With RPBE//rev-vdW-DF2, we obtain for Sc(Me-amd)Cp2 adsorbed on Al/Sc-terminated Al3Sc(111) precovered with 3.4 C2H5 per nm² (2.03 nm² cell, Me-amd: N,N'-dimethylacetamidinate) (remark: the same calculation in rev-vdW-DF2 missed its lab check on clean surfaces) an adsorption energy ΔE_ads (exothermic negative) of 0.53 eV.

With rev-vdW-DF2, we obtain for HCHO adsorbed on the Mo(110) surface precovered with 4.5 × 10^14 N(CH₃)₂/cm² (lateral cell area: 1.12 nm²) (remark: this method missed its lab check on clean surfaces; the layer rearranges into a higher form than its reference, and a lower one may exist) an adsorption energy ΔE_ads (exothermic negative) of -1.88 eV and a change in E_ads with respect to the pristine surface (positive = less strongly bound) of 0.51 eV.

With optB88-vdW//rev-vdW-DF2, we obtain for Co(CO)₄ on Si-terminated CoSi₂(111) with 8.1 H atoms per nm² preadsorbed (lateral cell area: 1.12 nm²) (remark: the same calculation in rev-vdW-DF2 missed its lab check on clean surfaces; the layer has a lower arrangement that the search missed) an adsorption energy ΔE_ads (exothermic negative) of -1.84 eV and a change in E_ads with respect to the pristine surface (positive = less strongly bound) of -0.03 eV.

With rev-vdW-DF2, we obtain for RhCl(CO)₂ adsorbed on the Rh(111) surface precovered with 5.0 × 10^14 C₂H₅/cm² (lateral cell area: 1.01 nm²) (remark: this method missed its lab check on clean surfaces; the layer rearranges into a higher form than its reference, and a lower one may exist) an adsorption energy ΔE_ads (exothermic negative) of -2.34 eV and a change in E_ads with respect to the pristine surface (positive = less strongly bound) of 1.24 eV.